First-principles data

- Cu on Ga's site with added H near the interface of amorphous SiO2 on amorphous InGaZnO4, 2.8 Å into the amorphous InGaZnO4 from interface 1: HISS (remark: one site in one model; the glass itself may hold the carrier; not checked against measurements) transition level above valence band of amorphous InGaZnO4 (0/-1) 3.45 eV
- Al-on-Ga substitutional defect near the amorphous Al2O3/amorphous InGaZnO4 heterointerface, d = 2.2 Å from interface 1 into a-InGaZnO4, local coordination 5 × O: TASK (remark: one site in one model; a metastable level in HSE06; includes a wider rearrangement of the stack; involves a charge at which the stack's own anions bond to each other; the same calculation in HSE06 missed its lab check) transition level above valence band of amorphous InGaZnO4 (+2/+1) 0.99 eV